Interstitial hydrogen paired with a lanthanum-for-zirconium substitution in Hf1 O4 Zr1 (Pc) (polar orthorhombic phase, Hf and Zr in alternate (001) planes, charge -1, spin 1/2, about C1 symmetry, nucleus: Zr with 7 O at 2.08 to 2.21 Å, 3.29 Å from the atom with the most spin) was studied in DD-PBE0 on HSE06 geometries (remark: hardly checked against measurements for such a metal; this charge is never the stable one; much of the isotropic part may be the PAW potential's error; the isotropic part is numerically unsure by about 3 MHz; the orbital term is left out, and may be large; the isotropic part lacks core polarization), where its isotropic ⁹¹Zr HFCC equals 25.9 MHz. A lithium-for-zirconium substitution in monoclinic ZrO2 (P21/c) (charge -2, spin 1/2, about C1 symmetry, nucleus: Zr with 7 O at 2.05 to 2.27 Å, 4.77 Å from the atom with the most spin) was studied in PBEsol on HSE06 geometries (remark: this charge is never the stable one; the isotropic part is numerically unsure by about 3 MHz; the isotropic part lacks core polarization), where its isotropic ⁹¹Zr HFCC equals -0.21 MHz. Within r²SCAN on HSE06 geometries, a lanthanum-for-zirconium substitution paired with a lanthanum-for-zirconium substitution in zircon-type ZrSiO4 (charge +2, spin 2, about C2 symmetry, nucleus: Zr with 8 O at 2.05 to 2.30 Å, 2.11 Å from the atom with the most spin, mean of 2 alike) (remark: the defect's images may have set the spin's place; the isotropic part is numerically unsure by about 3 MHz; the isotropic part lacks core polarization; in a test radical the isotropic part was over 25% off the all-electron value) is found to have an isotropic ⁹¹Zr HFCC of 2.89 MHz.